DFT results

Cl₆NiRb₂Zn [P3̄, trigonal], Ba-for-Rb substitution, 1-in-6 replacement | PBEsol | net spin moment of the cell 4.999 μB | largest spin moment on one atom 1.275 μB
(112̄0) As₂MgSn surface [R3m, rhombohedral], thickness t = 8.6 Å | PBE | electron affinity 4.46 eV
C₃Ge₃Si₄Sn₂ [P3m1, trigonal], neutral C vacancy (site 2 of 3), supercell size: 36 atoms, reference: pure elements | PBEsol | defect formation energy -0.10 eV
(001) rock salt ITl surface, thickness t = 14.2 Å | HSE06 | calculated smallest direct gap 3.234 eV [experiment: bulk ITl (Cmcm): band gap = 2.8 eV]